Computed values

formula	space group	system	theory	remark	result
amorphous Si$_3$N$_4$, surface groups: 4.3 NH$_2$/nm² + 4.3 NH/nm²	-	SiHCl3 adsorbed, 1.16 nm² cell	rev-vdW-DF2//r2SCAN+rVV10	not checked against measurements; includes a surface proton's move; one patch of a glass that a learned potential made; the slab has a lower form	molecular ΔE$_{ads}$ (negative for binding) -0.86 eV
O vacancy in the vicinity of the a-InGa$_3$Zn$_2$O$_8$/a-HfO$_2$ interface	-	0.7 Å into the amorphous InGa3Zn2O8 from interface 2, total charge 0, reaction: the O vacancy + H2 → 2 H on its cations	r2SCAN+rVV10	one path at one site in one model; may include a change elsewhere in the stack; not checked against measurements	E$_{FS}$ relative to neutral site + H$_2$(g) -0.76 eV
gas-phase dissociative electron attachment e⁻ + Co(NH2)(chd) → Co(NH2)⁻ + chd	-	chd: 1,3-cyclohexadiene	r2SCAN-D4//ωB97X-D3(BJ)	not checked against measurements; a ground state's spin is unsure	0 K thermochemical threshold energy 1.29 eV
the reactant complex of the gas-phase abstraction Al(N(CH3)2)3 + OH → Al(CH3NCH2)(N(CH3)2)2 + H2O	-	doublet	ωB97M-V//ωB97X-D3(BJ)	not checked against measurements	ΔH_298 with respect to the isolated reactants -277.6 kJ mol⁻¹
amorphous indium gallium zinc oxide with an atomic ratio of In:Ga:Zn = 1:2:1	-	Ga atom (bonded to 4 O at 1.81 to 1.93 Å), defect-free, quenched sample 1	LAK on r2SCAN geometries	such values missed their lab check; a learned potential made the glass	quadrupole interaction constant C_Q of the ⁷¹Ga nucleus 16.7 MHz
elementary step CH$_2$OH* + * → CHOH* + H* on W(110)	-	-	r2SCAN+rVV10//rev-vdW-DF2	the same calculation in rev-vdW-DF2 missed its lab check	energy barrier for the surface reaction from the adsorbed initial state 0.54 eV
molybdenum interstitial in amorphous Ru$_{80}$P$_{20}$	-	relaxed from the largest voids, mean over sites	PBEsol on r2SCAN geometries	the same calculation in r2SCAN missed its lab check; a learned potential made the glass; single hops understate the barrier to diffusion	lowest single-hop migration barrier 1.61 eV
scission of surface-bound CH$_2$OH into surface-bound CH$_2$ and OH on Ir(111)	-	-	r2SCAN+rVV10//rev-vdW-DF2	not checked against measurements	reaction energy relative to isolated adsorbed species, without coadsorbate interactions 0.06 eV
amorphous GaZnO_x (Ga/Zn = 5/1)	-	O atom (bonded to 2 Ga and 1 Zn; 3.02 Å from the defect) at interstitial H (charge -1; as a hydroxyl; nearest metals Ga at 2.6 Å, Zn at 2.7 Å, Ga at 3.1 Å, Ga at 3.2 Å and Ga at 3.3 Å)	HSE06 on r2SCAN geometries	such values missed their lab check; a learned potential made the glass; metals trap two of the electrons, and in HSE06 such forms are almost never as stable as charge +1; includes a lasting rearrangement of the glass	¹⁷O QCC (C_Q) 4.62 MHz
gaseous In(O2CH)2⁻	-	singlet, anion of: bis(formato)indium	ωB97X-D3(BJ)	-	Hirshfeld charge on In 0.17 e; Hirshfeld charge on each formato ligand -0.59 e
a free-standing (-101) film of 12 cation layers cut from monoclinic (P21/c) ZrO2	-	bare	r2SCAN+rVV10	not checked against measurements	surface excess stress parallel to the cell edge of length 5.23 Å (positive values indicate tension) -3.61 N/m; surface stress perpendicular to the 5.23 Å cell edge (tensile positive) 1.78 N/m; abs. shear surface stress (along the 5.23 Å cell axis) 0.01 N/m
pristine Cu(111) compared to a-SiO$_2$ with a surface OH density of 4.1 per nm²	-	initial uptake of RuO4 after the inhibitor trimethoxy(phenyl)silane (100 Pa; a layer with a one-molecule gap in each cell wherever it stays), precursor at 10 Pa	transition-state theory on optB88-vdW//r2SCAN+rVV10 (no better than guessing on published processes)	r2SCAN+rVV10 missed its lab check on sticking probabilities; first steps on ideal surfaces, not a film's selectivity; one patch of a glass that a learned potential made; the limits are for a further step that takes 1 s or no time; the slab has a lower form; this approach missed its lab check on selectivity; uptake on Cu(111) may be too high	lower bound on log10(r$_{uptake}$ on Cu(111) / r$_{uptake}$ on SiO$_2$) at 150 °C 10.1; upper bound of log_10(r_Cu(111)/r_SiO$_2$), r = uptake rate, at 150 °C 22.2
(110) facet of NiF$_2$	-	reaction Ni* + 2 F* + 2 Sn(acac)2(g) → Ni vacancy + Ni(acac)2(g) + 2 SnF(acac)(g) at a top Ni atom (originally bonded to 5 F), 1.20 nm² cell	RPBE//r2SCAN+rVV10	r2SCAN+rVV10 missed its lab check on which materials etch; another spin state is close in energy	energy of the overall reaction per atom removed 0.16 eV
gaseous Mo(C4H6)(CO)	-	name: (butadiene)(carbonyl)molybdenum	r2SCAN-D4//ωB97X-D3(BJ)	not checked against measurements	vertical ionization energy 6.82 eV; E(neutral) − E(anion) with both at the neutral equilibrium geometry 0.82 eV
the second transition state in the aqueous cleavage of the B-O bond of B(OH)2-OB(OH)2 (a cluster model of B2O3) by HF	-	3 further explicit waters, etchant at 1 mol/L, associative path; at this point: H transfer	ωB97M-V/SMD//B3LYP-D4	-	B–O(leaving group) Wiberg bond index 0.58; IAO partial charge of the central B 0.98 e; IAO charge on the leaving O -0.66 e
tantalum arsenide	I4$_1$md	freestanding 1.8-nm-thick (112)-oriented thin film, 16 atomic layers, unlike faces with the top one Ta-terminated	r2SCAN	this method missed its lab check on elements' work functions; magnetic here, unlike the bulk, perhaps spuriously	electron work function W, mean of the top and bottom sides 4.18 eV
polar orthorhombic (Pca21) ZrO$_2$ with Ga on 3.12% of the cation sites and F on 1.56% of the anion sites	-	stress-free, one quasi-random Zr31GaO63F cell	HSE06	not checked against measurements	isotropic aggregate bulk modulus, (K$_V$ + K$_R$)/2 200 GPa; shear modulus (Voigt–Reuss–Hill average) 103 GPa
reaction Rh(MeCp)(chd)* → Rh(chd)* + (MeCp)* on Rh(111)	-	chd: 1,3-cyclohexadiene	harmonic transition-state theory on r2SCAN+rVV10//rev-vdW-DF2	the same calculation in rev-vdW-DF2 missed its lab check on barriers; the path may rise further; only an estimate, as no saddle converged; the slab's lower magnetic state isn't used	log10(k$_f$/s⁻¹) at 200 °C 8.3; log10(k$_f$/s⁻¹) at 300 °C 8.9; log10(k$_f$/s⁻¹) at 400 °C 9.4; log10 of the reverse rate coefficient in s⁻¹ per surface site at 300 °C, for unit coverages of the reacting species -10.3; log10 of the fraction of gas-phase collisions with the surface that lead to reaction at 300 °C 0.0
Hf$_{0.5}$Zr$_{0.5}$O$_2$:(Y,Ta) in the polar Pca2₁ phase, on 12.5% and 12.5% of cation sites respectively	-	stress-free, one quasi-random Hf12Zr12Y4Ta4O64 cell, single domain, axis 1 the long one and 3 along the polarization as counted from fluorite	LDA	not checked against measurements	33 component of the piezoelectric strain tensor d -3.4 pm/V; 31 component of the piezoelectric strain tensor d -1.6 pm/V; 32 component of the piezoelectric strain tensor d -2.1 pm/V; 15 component of the piezoelectric strain tensor d -1.9 pm/V; 24 component of the piezoelectric strain tensor d 8.8 pm/V; effective d33,f of a film clamped by its substrate, along c -4.72 pm/V
amorphous InGaO_x (In/Ga = 1/1)	-	O atom (bonded to 3 In and 1 Ga at 1.84 to 2.30 Å), defect-free, quenched sample 1	r2SCAN	such values missed their lab check; a learned potential made the glass	¹⁷O QCC (C_Q) -2.97 MHz; EFG asymmetry parameter η 0.58
Na3Cu4S4	Pbam	r2SCAN structure, axes c < a < b	PBEsol	-	ballistic-limit conductance per cross-sectional area, current crossing the (111) plane 0.316 ×10¹⁵ S/m²
rock-salt MgO supercell with 1 of its 16 Mg atoms replaced by Be	-	(001) film at -2% biaxial strain, space group Cm	r2SCAN+rVV10	not checked against measurements	effective coordination number (ECoN) of Be 3; largest Be displacement magnitude u$_{max}$ from ideal positions 0.49 Å; largest O displacement magnitude u$_{max}$ from ideal positions 0.14 Å
elementary step CH$_2$CHCH$_2$O* + * → CH$_2$CHCH$_2$* + O* on Ru(0001)	-	-	RPBE//rev-vdW-DF2	-	energy barrier for the surface reaction from the adsorbed initial state 0.61 eV
atomic hydrogen adsorbed on the silicon-terminated (011) surface of IrSi	-	axes b < a < c, 1.3 H atoms/nm², most stable site	rev-vdW-DF2	-	H height above the topmost atoms of the clean surface 0.89 Å; H–Ir NN distance 1.61 Å; QTAIM charge of H -0.06 e